Computed values

* Mn2CoNi [#12]: HSE06 density of states within about 0.4 eV of the Fermi level 0.581 states/eV per atom
* PbCdSn2Se2S2 [C2/m]: MS-PBEl (remark: doubtful) hole mass (harmonic mean over directions) 0.233 m_e